| Formula | Symmetry | Case | Functional | Remark | Defect formation enthalpy ΔHf [eV] |
|---|---|---|---|---|---|
| Cl1 H2 Lu1 O2 | P2_1/m, monoclinic | neutral missing oxygen atom (v_O) (site 1 of 2), 24-atom cell, from the pure elements | r²SCAN | - | 4.42 |
| B1 C1 Pd1 Y1 | P4/nmm, tetragonal | neutral palladium antisite on the yttrium site (Pd_Y), 32-atom cell, from the pure elements | PET-MAD-S 1.6 (machine-learned potential) | - | 4.81 |
| Ca1 La1 O6 Ti2 | R32, rhombohedral | neutral calcium antisite on the lanthanum site (Ca_La), 40-atom cell, from the pure elements | HSE | doubtful: it includes the strain energy of another functional's geometry | 0.16 |
| Pt1 Si4 Ti1 Zr2 | Pm, monoclinic | neutral missing zirconium atom (v_Zr) (15-fold site), 32-atom cell, from the pure elements | r²SCAN | - | 2.77 |
| Ca6ZnAl | C2/m | neutral Zn vacancy, 32-atom cell, from the pure elements | HSE | doubtful: it includes the strain energy of another functional's geometry | 0.86 |
| S8 Sn2 Ta1 Zr1 | P2/m, monoclinic | neutral zirconium antisite on the tin site (Zr_Sn) (site 1 of 2), 24-atom cell, from the pure elements | r²SCAN+D3(BJ) | - | -3.19 |
| Ga8 S1 Se6 Te1 | P3m1, trigonal | neutral missing selenium atom (v_Se) (site 3 of 6), 48-atom cell, from the pure elements | rVV10 | - | 2.69 |
| InB4Sb5 | Cm | neutral Sb vacancy (next to 2 B), 30-atom cell, from the pure elements | r²SCAN | doubtful: it includes the strain energy of another functional's geometry | 0.29 |